Crystal; Space group; Case; Method; Remark; Result; experiment
FeAlSn; I4mm; -; DFT (LDA); -; magnetic moment per atom 0.32 μ_B/atom; -
Pb2AlNbO6; Fm-3m; under uniaxial strain of +1.2% in the [110] direction; DFT-PBEsol; -; "reciprocal of the direction-averaged inverse hole effective mass 0.411 mₑ; strain energy 1.216 meV per atom; longitudinal stress in uniaxial tension (+) or compression (−) 2.949 GPa"; -
Ba3ZrTi2O9; Amm2; -0.5% (001) biaxial strain; DFT-PBEsol; -; average volume per atom 13.1 Å3/atom; -
Ca2TeSeS2; Pmm2; -; MS-PBEl; doubtful: it includes the strain energy of another functional's geometry; E_f -1.27 eV per atom; -
Si3Mo2C2N3; R3m; at 16 GPa; DFT-r2SCAN; -; density of states within about 0.2 eV of the Fermi energy 0.198 states/eV per atom; -
Pb2AuO2I; R-3m; -; DFT-PBEsol; -; average volume per atom 24.1 Å3/atom; -
CoPd; R-3m; -; DFT-PBEsol; -; computed electronic band gap 0.00 eV; Pd0.5Co0.5 (alloy): band gap 0 eV (metallic, no gap)
NaAgGa2Te4; I-42m; -; HSE12s; -; computed lowest direct bandgap 0.922 eV; -
CsCl-type cobalt monosilicide; Pm-3m; -; GW (G0W0 from PBEsol); -; computed electronic band gap 0.00 eV; -
OsAg2CuO4; P2/m; -; DFT-PBEsol; -; density of states within about 0.2 eV of the Fermi energy 0.493 states/eV per atom; -
MnPt5; Cmmm; -; WC; -; magnetic moment per atom 0.73 μ_B/atom; -
ordered NaAl0.25Ga0.75O2; P1; fixed Cu4AlGa3O8 cell; DFT-PBEsol; doubtful; reciprocal of the direction-averaged inverse hole effective mass 4.450 mₑ; -
Ti3Pd4; I4/mmm; -; DFT-PBEsol; -; average volume per atom 15.2 Å3/atom; -
YLuAl2O6; P-3m1; +2% uniaxial deformation along [1-100], cell otherwise fixed; DFT-r2SCAN; -; electron effective mass m* 0.39 mₑ; -
Ta2V2CrRh; Cm; -; PET-OMat-S (machine-learned potential); -; "polycrystalline shear wave velocity 2.537 km s⁻¹; Debye characteristic temperature from elastic data 344.9 K"; -
tungsten disulphide; P-6m2; -; HSE06+D3; -; "unit cell dimension a 3.143 Å; c lattice constant 6.788 Å; theoretical density 7.091 g/cc; mean nearest-neighbour distance 2.391 Å; minimum first-shell coordination distance d_min of W 2.391 Å; maximum distance from W to its first-shell neighbors 2.391 Å"; WS2 (tungstenite, hexagonal, P63/mmc): density 7.5 g/cm³ (283 K)